Formula & Space group & Case & Functional & Computed E_gap [eV] \\
\hline
triclinic C22H12N2O2S & P-1 & at 1 gigapascals & DD-r2SCANH & 2.25 \\
rhombohedral Cu3Ga2Pt2 & R3m & +3% uniaxial strain parallel to [0001] & r2SCAN-L & 0.00 \\
monoclinic CdInLiSe3 & Cm & +2% isotropic strain within the (010) plane & PBEsol+D3(BJ) & 0.98 \\
trigonal Br6CdCrK & P312 & +1% isotropic strain within the (0001) plane & DD-PBE0 & 4.11 \\
tetragonal LaNd2OSn & P4/mmm & ε_biax = +2% in the (001) plane, all other strains zero & HISS & 0.00 \\
C6H6N2O4Se & Cc & - & r2SCAN+D4 & 2.95 \\
monoclinic Bi4S7Sn & Cm & - & r2SCANh & 0.93 \\
hexagonal AlGaHf6P & P-6 & - & HSE06 & 0.00 \\